Computed values

Calculations on the (001) surface plane of MnNi<sub>7</sub>As<sub>2</sub> [I4/mmm] with r2SCAN yield a work function of 4.34 eV.
Calculations on the (100) surface plane of AgIn [Pnma] with r2SCAN yield a work function of 4.14 eV.
Calculations on the (310) surface plane of MgHf<sub>2</sub>Pt<sub>2</sub> [P4/mbm] with r2SCAN yield a work function of 4.19 eV.
With r2SCAN, we obtain for the (01-12) surface plane of Sc<sub>2</sub>O [P-3m1] a work function of 2.87 eV.
Calculations on the (0001) surface plane of Li<sub>2</sub>CuP [P6<sub>3</sub>/mmc] with r2SCAN yield a work function of 1.62 eV.
With PBEsol, we obtain for the (20-1) surface plane of Y<sub>2</sub>GaSn [P2<sub>1</sub>/m] a work function of 3.41 eV.
Calculations on the (001) surface plane of BaIn [Cmcm] with r2SCAN yield a work function of 2.69 eV.
Calculations on the (210) surface plane of γ-MgAgSb with r2SCAN yield a work function of 4.10 eV.
Calculations on the (11-20) surface plane of BaPd<sub>3</sub>Au<sub>2</sub> [P6/mmm] with r2SCAN yield a work function of 3.91 eV.
With r2SCAN, we obtain for the (110) surface plane of ThGe<sub>2</sub> [Cmmm] a work function of 4.34 eV.
Calculations on the (10-13) surface of HfZr3 [P63/mmc] with r2SCAN yield a work function of 3.73 eV.
Calculations on the (10-12) surface of Y4AlN3 [P63/mmc] with r2SCAN+rVV10 yield a work function of 2.87 eV.
Calculations on the (111) surface of Sc2OsIr [Fm-3m] with PBEsol yield a work function of 3.96 eV.
Calculations on the (02-23) surface plane of Ti<sub>2</sub>Mn<sub>4</sub>Al<sub>3</sub> [P-3m1] with r2SCAN yield a work function of 3.70 eV.
With r2SCAN, we obtain for the (01-15) surface plane of Li<sub>4</sub>Mg [R-3m] a work function of 3.46 eV.
Calculations on the (103) surface plane of Hf<sub>2</sub>Si [I4/mcm] with r2SCAN yield a work function of 3.78 eV.
Calculations on the (010) surface of Sc6TcPd5 [Cmmm] with PBEsol yield a work function of 3.84 eV.
When ZrSi2 (Cmcm) is measured, the work function is 3.9 eV. Calculations on the (151) surface of ZrSi2 [Cmcm] with r2SCAN yield a work function of 4.17 eV.
Calculations on the (112) surface plane of YNi<sub>2</sub>Si<sub>2</sub> [I4/mmm] (spin-unpolarized) with r2SCAN yield a work function of 4.30 eV.
With r2SCAN, we obtain for the (123) surface of Lu3Os2Ga9 [Immm] a work function of 4.21 eV.
With r2SCAN, we obtain for the (103) surface plane of HoRh<sub>2</sub>Ge<sub>2</sub> [I4/mmm] a work function of 4.39 eV.
Calculations on the (105) surface plane of BaNi<sub>2</sub>Ge<sub>2</sub> [I4/mmm] (spin-unpolarized) with r2SCAN yield a work function of 2.87 eV.
With r2SCAN, we obtain for the (111) surface of Ta2MoBe2 [P4/mbm] a work function of 4.38 eV.
Calculations on the (301) surface of La2Cu2Sn [P4/mbm] with r2SCAN yield a work function of 3.02 eV.
Calculations on the (001) surface plane of Zr<sub>2</sub>Ti<sub>3</sub>Ge<sub>4</sub> [P2<sub>1</sub>/c] with r2SCAN yield a work function of 3.62 eV.
Calculations on the (10-12) surface of Sr3FeN3 [P63/m] with r2SCAN yield a work function of 2.22 eV.
Calculations on the (001) surface of LiHf4N5 [I4/m] with r2SCAN yield a work function of 2.22 eV.
With r2SCAN, we obtain for the (312) surface plane of TiRh<sub>4</sub> [I4/m] a work function of 4.24 eV.
With r2SCAN, we obtain for the (211) surface plane of YNi<sub>2</sub>Si [Pnma] (spin-unpolarized) a work function of 3.80 eV.
Calculations on the (010) surface plane of NiGeSb [P2<sub>1</sub>/c] (spin-unpolarized) with r2SCAN+rVV10 yield a work function of 4.66 eV.
With r2SCAN+rVV10, we obtain for the (210) surface plane of antiperovskite Sc<sub>3</sub>AlC a work function of 3.32 eV.
Calculations on the (110) surface plane of ZrRh<sub>2</sub>Au [P4/mmm] with r2SCAN yield a work function of 4.28 eV.